Simulation summary

The reaction 1/2 O2(g) → O(surface) on O-modified H:Si$_{0.5}$Ge$_{0.5}$(100)-(2×1) (1.6 O adsorbed per nm², initially one H per dimer atom) (A = 1.23 nm² per surface cell) was studied in rev-vdW-DF2//r2SCAN+rVV10 (remark: r2SCAN+rVV10 missed its lab check on metals; a rebuilt layer, which a real surface needn't reach; one random arrangement of the alloy), where its integral reaction energy at this coverage, averaged from zero coverage equals -3.50 eV and its average reaction energy from 0.8 per nm² to this coverage equals -3.54 eV.

KP$_2$Rh$_2$ (space group #139) (geometry optimized at the r²SCAN level) was studied in r2SCAN + Boltzmann transport with a constant mean free path (remark: this method missed its lab check; so anisotropic that a polycrystal's value can lie far from the mean), where its apparent carrier density 1/(e·abs(⟨R$_H$⟩)) at 295 K equals 1.10 ×10²² cm⁻³ and its Hall mobility at 295 K normalized to a 1 nm mean free path equals 2.34 cm2/V·s.

the gas-phase reaction Zr(OMe)4 → Zr(OMe)3 + OMe was studied in ωB97M-V//PBE0-D3(BJ) (remark: not checked against measurements), where its bond dissociation enthalpy at 298 K equals 464.6 kJ/mol, its free energy change ΔG for the reaction at 298 K, 1 bar equals 409 kJ/mol, its free energy change ΔG for the reaction at 500 K, 1 bar equals 368 kJ/mol and its free energy change ΔG for the reaction at 700 K, 1 bar equals 326 kJ/mol.

chain-C6 adsorbed on Al/Rh-terminated RhAl(110) (chain-C6: a chain of bare carbon atoms) was studied in rev-vdW-DF2, where its q$_{ads}$ (Bader) equals -2.03 e, its change in work function due to adsorption of one adsorbate per 1.01 nm² equals 0.05 eV and its highest harmonic wavenumber of the adsorbate equals 1915 cm-1.